Computed values

| formula | functional | chemical potential at which the surface clears [eV] | average surface stress f [N/m] | distance to the nearest phase boundary [eV] | ΔE_seg [eV] |
|---|---|---|---|---|---|
| B-doped Si(001) with +2.5% applied strain in As ambient (Δμ_As = −0.37 eV) | VASP (PBE) | -0.829 | 1.73 | 0.43 | -0.0298 |
| As-doped Ge(001) with −4% applied strain in Cl ambient (Δμ_Cl = −0.2 eV) | VASP (PBE) | -0.655 | 0.311 | 0.36 | -0.951 |